| Formula | Space group | Functional | Lead of parallel spins over the best other order [meV per magnetic atom] |
|---|---|---|---|
| Sr$_2$Mn$_2$BiAs$_3$ | Imm2 | r2SCAN+rVV10 | -427 |